Simulation summary

Compound  System  Theory  Remark  Typical distance from N to the nearest N [Å]  Typical distance from N to the nearest W [Å]  Typical distance from N to the nearest Si [Å]  Typical distance from W to the nearest W [Å]  Typical distance from W to the nearest Si [Å]  Typical distance from Si to the nearest Si [Å]
non-crystalline W30Si45N25  melt-quenched  DFT (PBEsol)  not fully relaxed; a learned potential made the glass  2.68  2.09  1.76  2.74  2.48  2.48